Q: What does HSE06 give for Li substituting for Pt in A15 Mo3Pt (space group Pm-3n) (1 in 8)?
A: The DOS near EF (about ±0.4 eV) is 0.751 states/eV per atom.

Q: What does WC give for PdNi4S8 (space group F-43m)?
A: The DOS near EF (about ±0.4 eV) is 0.510 states/eV per atom.